We ran r2SCAN ΔSCF on r2SCAN+rVV10 geometries on a surface O atom (bonded to Si, and to Al of the adsorbate; 0.3 Å below the adsorbate-free surface's top heavy atom) beside the adsorbed product of the step O-AlEt2* + O3 → O-AlEt(CH2CH2-OOOH)* (earlier: AlEt3 monomer binds at O-H and loses Et as C2H6) on α-cristobalite SiO2(101) with 4.9 single silanols per nm² (coverage 0.61 per nm²) (remark: its lab check passed, but had no case like this; the product may have lower forms) and found that its core-level O 1s binding energy (from the vacuum level of the adsorbate-free surface, calibrated to one measured line) is 536.73 eV, its core-level O 1s binding-energy shift (relative to the substrate's own line) is -1.24 eV, its initial-state part of the O 1s shift (relative to the substrate's own line) is -1.04 eV and its final-state (screening) part of the O 1s shift (relative to the substrate's own line) is -0.20 eV.